First-principles data

r2SCAN predicts that Na4RuP4H2 (space group P4/mnc) has a heat of formation of -0.3 eV per atom.
r²SCAN+rVV10 gives monoclinic Cs$_{2}$Mg$_{3}$HfSe$_{6}$ (space group P2$_{1}$/c) a heat of formation of -1.5 eV per atom.
r2SCAN gives MgBeAl2Si2N6 (space group Cm) a heat of formation of -1.4 eV per atom.
r²SCAN+U predicts that perovskite samarium nickel oxide (space group Pnma) has a heat of formation of -2.5 eV per atom.
r²SCAN+rVV10 gives tetragonal SrZrSb (space group P4/nmm) a heat of formation of -0.9 eV per atom.
r2SCAN gives ZrSi (space group P213) a heat of formation of -0.5 eV per atom. Experiment gives ZrSi (phase not stated) a formation enthalpy of -155 kJ/mol (298 K).
r²SCAN+rVV10 gives orthorhombic VMo$_{2}$N$_{5}$ (space group Cmcm) a heat of formation of -0.5 eV per atom.
r2SCAN gives Ni2In-type calcium difluoride (space group P6$_{3}$/mmc) a heat of formation of -4.1 eV per atom. When CaF2 (Fm-3m) is measured, the formation enthalpy is -1215 kJ/mol (298.15 K).
r2SCAN predicts that orthorhombic ZrFe$_{4}$Si$_{2}$ (space group Pnnm) has a heat of formation of -0.4 eV per atom.
r2SCAN gives cubic Th$_{3}$W$_{4}$N$_{12}$ (space group Im$\bar{3}$) a heat of formation of -1.0 eV per atom.
r2SCAN predicts that triclinic CdGe$_{3}$O$_{7}$ (space group P$\bar{1}$) has a heat of formation of -1.6 eV per atom.
r2SCAN gives trigonal NiCu$_{2}$In$_{6}$ (space group P$\bar{3}$m1) a heat of formation of -0.1 eV per atom.
r²SCAN+rVV10 predicts that cubic Ni$_{2}$Zn$_{3}$Sn (space group Fd$\bar{3}$m) has a heat of formation of -0.1 eV per atom.
r2SCAN gives tetragonal Ti$_{9}$Fe$_{4}$Ir$_{3}$Bi$_{2}$ (space group P4mm) a heat of formation of -0.5 eV per atom.
r2SCAN predicts that orthorhombic Li$_{2}$B$_{5}$C$_{2}$N$_{3}$ (space group C222$_{1}$) has a heat of formation of -0.9 eV per atom.
r²SCAN+rVV10 gives hexagonal W$_{2}$Se$_{3}$S (space group P6$_{3}$/mmc) a heat of formation of -0.7 eV per atom.
LDA predicts that InGaO3 (space group Pnma) has a heat of formation of -2.0 eV per atom.
r2SCAN gives CeHfO2N (space group Pna21) a heat of formation of -3.1 eV per atom.
r2SCAN predicts that orthorhombic Ni$_{3}$Cu$_{6}$Ag$_{2}$Au$_{2}$Al$_{6}$ (space group Cmmm) has a heat of formation of -0.3 eV per atom.
r2SCAN gives VAg6Al2 (space group I4/mmm) a heat of formation of -0.1 eV per atom.
r2SCAN predicts that cubic Mo$_{2}$ReAl (space group Fm$\bar{3}$m) has a heat of formation of 0.0 eV per atom.
r2SCAN predicts that NaYMg2S4 (space group P2/c, no. 13) has a heat of formation of -1.9 eV per atom.
PBEsol predicts that hexagonal Ta$_{7}$Nb$_{12}$N$_{20}$ (space group P$\bar{6}$m2) has a heat of formation of -1.3 eV per atom.
r²SCAN+rVV10 gives tetragonal ZrNbBi (space group I4/mmm) a heat of formation of -0.3 eV per atom.